{"formula": "Li₃Sc₂VO₆", "sg": "P-1", "xc": "r2SCAN+U shifted to the HSE06 gap", "n∞": 1.94, "optical permittivity ε_opt": 3.77, "n(589 nm)": 1.98, "optical anisotropy Δn in the long-wavelength limit": 0.149, "birefringence at 589 nm": 0.163, "Abbe value": 36}